First-principles data

| crystal | space group | case | method | remark | result |
|---|---|---|---|---|---|
| Nb-V-Ga compound Nb4VGa3 | I4/mcm | - | DFT (r2SCAN) | - | density of electronic states g(E) within roughly 0.4 eV on either side of the Fermi level 0.632 states/eV per atom |
| TaS2H | R3m | - | MACE-MPA-0+D3(BJ) (machine-learned potential) | - | stiffness matrix element C44 8.03 GPa; ν (Hill average) 0.248 |
| Ti2Pd2Au2InAl | P-4m2 | neutral Au_Ti (8-fold site), 32-atom supercell, elemental reference states | hybrid DFT (HSE06) | doubtful: it includes the strain energy of another functional's geometry | formation enthalpy 1.34 eV |
| H6InGaN2F6 | Cm | - | r2SCAN+D3(BJ) | doubtful: it includes the strain energy of another functional's geometry | E_mix (ref. H3GaNF3 and H3InNF3, both Aem2) -1.496 meV/atom |
| BaMgAg2V2O8 | P-3 | W_V, 1/6 substitution | hybrid DFT (HSE06) | doubtful: a missing or small moment may come from starting with too little spin, or none | calculated largest spacing between adjacent energy levels near the Fermi level 3.806 eV; calculated highest occupied to lowest unoccupied eigenvalue gap 0.000 eV |
| Ta2W2S3Se5 | Pm | - | rev-vdW-DF2 | - | density of electronic states g(E) within roughly 0.4 eV on either side of the Fermi level 0.377 states/eV per atom |
| NbMo3Se6Te2 | P3m1 | neutral Se_i, 36-atom simulation cell | r2SCAN+rVV10 | - | density of electronic states g(E) within roughly 0.4 eV on either side of the Fermi level 0.250 states/eV per atom |
| strontium manganese antimonide (SrMnSb2) | P4/nmm | - | PET-OMat-S (machine-learned potential) | not the ground state | cell volume per atom 27.5 Å3/atom |
| CuSeO4 | C2/c | neutral He interstitial, 36-atom cell | DFT (PBEsol) | - | total magnetization of the cell 6 μB; maximum site-projected spin moment 0.615 μB |
| indium gallium aluminum phosphide (In3GaAl3P7) | R3m | Hg_In (site 1 of 3), 1/9 substitution | hybrid DFT (HSE06) | - | calculated largest spacing between adjacent energy levels near the Fermi level 1.444 eV; calculated highest occupied to lowest unoccupied eigenvalue gap 0.000 eV |
| Ta5Mo2 | I4/mmm | - | MACE-MPA-0 (machine-learned potential) | - | cell volume per atom 17.5 Å3/atom |
| magnesium chromium fluoride (MgCrF6) | P312 | (11-20)-oriented surface, 9.6 Å slab | PET-OMat-S (machine-learned potential) | - | E_surf 0.80 J m-2 |